Computed values

Crystal & Symmetry & System & Theory & Mean density of states in a window of roughly ±0.2 eV centred on E$_F$ [states/eV per atom] & E(ε) − E(0) [meV per atom] & Average in-plane stress (σ$_{xx}$ + σ$_{yy}$)/2 (tensile > 0) [GPa] \\
\hline
AgCu$_2$I$_4$ & No. 111 & ε$_{biax}$ = +2.4% in the (001) plane, all other strains zero & r²SCAN & 0.849 & 6.024 & 1.140 \\